Computed values

When adsorbed SiH₃Cl on bare Ir(111) (coverage 0.98 per nm², reacted: split into SiCl (on Ir) and 3 × H (on Ir), 3 Si-H bonds opened) is calculated with rev-vdW-DF2 (remark: the same calculation in r2SCAN+rVV10 missed its lab check), the reactive adsorption energy from the gas (negative if exothermic) is -3.26 eV.
We ran HSE on an interstitial O2 molecule in amorphous Ga-Zn oxide (Ga:Zn = 1:1) (at a site beside a void where it rests at charge 0 as a triplet O2 molecule, with O bonded to no metal, and O bonded to no metal, Fermi level at the conduction band minimum, against O2 gas) (remark: a learned potential made the glass; not checked against measurements, and a related check on crystals missed; without dispersion; one site in one model) and found that its formation energy (charge 0) is 0.81 eV, its formation energy (charge -1) is -0.22 eV and its formation energy (charge -2) is -1.12 eV.
We ran r2SCAN+SOC on LuAgSi (P-62m) (r2SCAN structure) and found that its mean Fermi velocity is 3.85 ×10⁵ m/s.
We ran RPBE//rev-vdW-DF2 on SiCl₂N(CH₃)₂ on Si-terminated C54-TiSi₂(111) (remark: the same calculation in rev-vdW-DF2 missed its lab check) and found that its formation energy (against CH4(g), NH3(g), SiH4(g), HCl(g) and H2(g)) is 0.35 eV.
When Fe at an interstitial site in 4H-carborundum (P6₃mc) (4H polytype, charge +1, spin 3/2, about C3v symmetry, nucleus: Si with 4 C at 1.86 to 1.94 Å and 1 Fe at 2.48 Å, 2.48 Å from the atom with the most spin, mean of 3 alike) is calculated with r2SCAN on HSE06 geometries (remark: the isotropic part lacks core polarization), the isotropic ²⁹Si hyperfine coupling a is -5.23 MHz and the axial ²⁹Si hyperfine coupling b (A∥ = a + 2b) is 0.66 MHz.
We ran r2SCAN-D4//ωB97X-D3(BJ) on gaseous HNO3 (name: nitric acid) (remark: this method's mean absolute error is over its lab check's limit) and found that its vertical ionization energy is 12.09 eV.
When an O atom (bonded to 1 In and 2 Ga; 2.62 Å from the defect) at interstitial H (charge +1; as a hydroxyl; nearest metals Ga at 2.3 Å, Ga at 2.5 Å, Ga at 2.5 Å, In at 2.6 Å and Zn at 3.0 Å) in amorphous InGaZnO_x (In/Ga/Zn molar ratio 2/2/1) is calculated with r²SCAN (remark: not checked against measurements; a learned potential made the glass; without the cell's charged background, about 0.2 eV higher per unit of positive charge; with the core hole its sign may differ), the initial-state O 1s binding-energy shift (relative to its element's mean in the defect-free film) is -0.21 eV and the initial-state O 1s binding-energy shift (relative to the same atom without the defect) is 0.16 eV.
When the Σ5 [001] (740)/(810) asymmetrical tilt grain boundary in face-centered cubic copper is calculated with RPBE (remark: not checked against measurements), the work of separation is 1.97 J/m².